First-principles data

SrPd4In in F-43m by DFT (r2SCAN) → formation energy -0.53 eV per atom